Within r2SCAN meta-GGA, O₆SnSr₂Zr(2 1 0) surface [Fm3̄m] (outermost layer half a layer of Sr₂O₂, subsurface ZrSnO₄, from the bulk band edges) is found to have an electron affinity of -0.05 eV.